t-phase ZrO2 (P42/nmc) with 6.25% Ga (cation-site basis) and 1.56% compensating O vacancies (O-site basis), film constrained in plane to the (111) net of the polar phase, biaxially strained by +2%, own lowest-energy orientation, alloy modeled by one Zr30Ga2O63 SQS / PBEsol (remark: not checked against measurements; the tetragonal cell is distorted, and is tetragonal only on average) / direction-averaged optical permittivity: 5.42
initially bare bixbyite In2O3(111), after adsorbing 6.8 HBr per nm², 1.78 nm² cell / r2SCAN+rVV10 (remark: a rebuilt layer, which a real surface needn't reach) / mean Bader charge before modification of surface In bonded to 1 Br of the added atoms: 1.89 e / q_In from Bader analysis, averaged over surface In with 1 bonded added Br, after modification: 1.92 e / ⟨d(In–O)⟩ of the intact back bonds before modification for surface In bonded to 1 of the added Br atoms: 2.149 Å / average backbond length to O after the modification for surface In bound to 1 of the added Br (intact backbonds only): 2.181 Å